Computed values

Within PBEsol, AuCu2GaTe4 [Pmm2] is found to have an atomic volume of 26.7 Å³ per atom.
Within HSE06, PNi2GaO6 [#146] is found to have a formation energy from the elements of -1.72 eV/atom.
Al4CO4 [#36] (+0.5% uniaxial deformation along [001]) was studied in r2SCAN+D4, where its electron band mass equals 0.40 m0.
Within r2SCAN-L, AgY2Ge6 [#38] (at the lattice parameters of Y2CuGe6) (remark: doubtful: the k-mesh, or the interpolation on it, may be too coarse) is found to have a density of electronic states g(E) within roughly 0.2 eV on either side of the Fermi level of 0.254 states/eV per atom.
B4N2PAs [#25] was studied in r2SCAN+D3(BJ), where its lowest photon energy hν with α ≥ 10 μm⁻¹ equals 1.782 eV, its spectral reflectance at 589 nm equals 30.93 %, its index of refraction at 589 nm equals 3.174, its imaginary part of the refractive index at 589 nm equals 0.979, its index of refraction at 193 nm equals 2.208 and its imaginary part of the refractive index at 193 nm equals 0.655.
HgKF3 [#221] was studied in LDA, where its computed E_gap equals 0.28 eV.
Within SCAN0, CuFeBr2I2 [P1] (+2% biaxial strain in the (010) plane) is found to have a largest single-site spin moment (m_max) of 3.979 Bohr magnetons.
Within HSE06+D3(BJ), C4N5S3 [#2] (at 4.5 GPa) is found to have a computed E_gap of 0.00 eV.